Computed values

CuAu-type NiPt by PET-OMat-S (machine-learned potential) => volume 13.3 Å³/atom
YGaSiGe in P4/mmm, No. 123, superlattice period 2 + 2 by LDA => density of states within about 0.4 eV of the Fermi level 0.414 states/eV per atom
CsKRbAu3As2 in R-3m, 2 + 2 superlattice by PBEsol => calculated band gap 1.04 eV
Ag2Ga in Cmcm, No. 63 by MACE-MPA-0 (machine-learned potential) => formation energy -0.03 eV/atom
In2SeS in P2/m, 1 + 1 superlattice by r2SCAN => electron effective mass 0.32 m_e
BaLaLuO2 in Pmmn, No. 59, superlattice period 2 + 2 by r2SCAN => density of states within about 0.4 eV of the Fermi level 0.719 states/eV per atom
ordered Zr1.5Ti1.5Sn in P-6m2, No. 187, superlattice period 1 + 1 by PBEsol => formation energy -0.34 eV/atom
PbAt2, two-dimensional structure, double layer, interlayer rotation 180°, At over a subsurface At site by HSE06 => ionization potential 6.26 eV
SnAsSe3, two-dimensional structure by LDA => work function 5.33 eV
BaAg2Al in Cmcm, No. 63 by PET-OMat-S (machine-learned potential) => formation energy -0.22 eV/atom
ScInTeSe in Pm, No. 6, superlattice period 1 + 1 by HSE06 (remark: doubtful: it includes the strain energy of another functional's geometry) => formation energy -1.16 eV/atom
CsRbMgCdSb2 in Pmm2, No. 25, superlattice period 1 + 1 by HSEsol => calculated band gap 0.75 eV
MoV4 in I4/m, No. 87 by WC => density of states within about 0.4 eV of the Fermi level 1.345 states/eV per atom
TiNbMoRu4Ag in P4/mmm, No. 123, superlattice period 1 + 1 by BLYP (remark: doubtful: it includes the strain energy of another functional's geometry) => formation energy -0.08 eV/atom
Ca2LaScCu2Se6 in Pm, No. 6, superlattice period 1 + 1 by LAK (remark: doubtful: it includes the strain energy of another functional's geometry) => formation energy -1.59 eV/atom
Ca2Al2Ga2SnGe in Cmmm, No. 65, superlattice period 1 + 1 by PBEsol => volume 20.5 Å³/atom